Simulation summary

With SCAN+rVV10, we obtain for a (10-10) slab of HgLaPd (No. 189) (20.0-Å-thick slab) a density of states within about 0.2 eV of the Fermi level of 0.707 states/eV per atom.

Calculations on the (010) surface of La2ZnSi (P21/m) (6.2 Å film) with PBEsol yield a density of states within about 0.2 eV of the Fermi level of 1.204 states/eV per atom.

With PBEsol, we obtain for the (10-10) surface of MgLaRu (P-62m) (18.8 Å film) a density of states within about 0.2 eV of the Fermi level of 0.478 states/eV per atom.

Calculations on the (110) surface of Ru2RhNi2Al5 (P4mm) (4.2 Å film) with HSE06 yield a density of states within about 0.2 eV of the Fermi level of 0.381 states/eV per atom.

With PBEsol, we obtain for a (100) slab of Mn3Si (No. 59) (10.2-Å-thick slab) (remark: doubtful) a density of states within about 0.2 eV of the Fermi level of 0.995 states/eV per atom, a spin polarisation near the Fermi level of -5.44 % and a largest spin moment on one atom of 2.159 μB.

With HISS, we obtain for the (010) surface of PtNi5Al6 (Cmmm) (6.2 Å film) a density of states within about 0.2 eV of the Fermi level of 0.296 states/eV per atom.

Calculations on the (001) surface of HfTa4C5 (I4/m) (6.7 Å film) with HSE06 (remark: doubtful) yield a density of states within about 0.2 eV of the Fermi level of 0.212 states/eV per atom.

Calculations on a (001) slab of Pd4Si2Sr (No. 136) (3.8-Å-thick slab) with LDA (remark: doubtful) yield a density of states within about 0.2 eV of the Fermi level of 0.652 states/eV per atom.